Calculations on Ba1 Br4 (P1̄, no. 2) with r2SCAN+rVV10 yield a mean Bader charge (Ba) of 1.58 e and a mean Bader charge (Br) of -0.39 e.
Calculations on La2Al3 (Fdd2) with DFT (r2SCAN) yield a mean Bader charge (La) of 1.17 e and a mean Bader charge (Al) of -0.78 e.
With DFT (r2SCAN), we obtain for La3 Ni8 Sr1 (R3m, no. 160) a mean Bader charge (Sr) of 1.14 e, a mean Bader charge (La) of 1.14 e and a mean Bader charge (Ni) of -0.57 e.
Calculations on Am1 O6 Ru1 Sr2 (P2₁/c, no. 14) with DFT (r2SCAN) yield a mean Bader charge (Sr) of 1.62 e, a mean Bader charge (Am) of 2.18 e, a mean Bader charge (Ru) of 1.93 e and a mean Bader charge (O) of -1.22 e.